DFT results

We ran HSE06 on Al2O5Zr in Cmcm and found that its calculated VBM–CBM gap is 6.5 eV.